Computed values

| Crystal | Space group | System | Method | Remark | ²⁷Al quadrupolar coupling constant [MHz] | Atomic spin population (Voronoi partitioning) [electrons] |
|---|---|---|---|---|---|---|
| α-Al2O3 | - | substitutional Ca on the Al site complexed with substitutional Cl on the O site, charge +1, spin 1/2, about C1 symmetry, nucleus: Al with 6 O at 1.78 to 2.22 Å, 2.22 Å from the atom with the most spin | DD-PBE0 on HSE06 geometries | - | -7.67 | -0.008 |
| AlN | - | substitutional Ca on the Al site complexed with substitutional Mg on the Al site, charge +1, spin 3/2, about Cs symmetry, nucleus: Al with 4 N at 1.86 to 1.91 Å, 3.91 Å from the atom with the most spin, mean of 2 alike | PBEsol on HSE06 geometries | a state with opposed spins is lower; the ground state is unsure | 4.97 | -0.001 |
| β-Ga2O3 | C2/m, no. 12 | substitutional Al on the Ga site complexed with substitutional Mg on the Ga site, charge 0, spin 1/2, on the Ga site with 6 O at a mean 2.00 Å and the Ga site with 6 O at a mean 2.00 Å, about C1 symmetry, nucleus: Al with 6 O at 1.88 to 2.00 Å, part of the defect, 2.0 Å from the atom with the most spin | PBEsol on HSE06 geometries | - | 3.11 | -0.005 |